r2SCAN on HSE06 geometries predicts that interstitial O next to interstitial O in 4H-SiC (space group P63mc) (4H polytype, charge +1, spin 1/2, about Cs symmetry, nucleus: C with 4 Si at 1.86 to 1.93 Å, 2.93 Å from the atom with the most spin) (remark: this charge is never the stable one; in a test radical the isotropic part was over 25% off the all-electron value) has an isotropic ¹³C hyperfine coupling constant of 15.5 MHz and a b(¹³C) (where A∥ = a + 2b) of 2.61 MHz.